Calculated properties

crystal, space group, theory, principal EFG component Vzz at the In site [×10²¹ V/m²], EFG asymmetry parameter η at the In site, In NQCC (absolute value) [MHz], highest ν_NQR(In) [MHz]
Ba12InSi5, No. 71, r2SCAN meta-GGA, 10.7, 0.39, 200, 32.9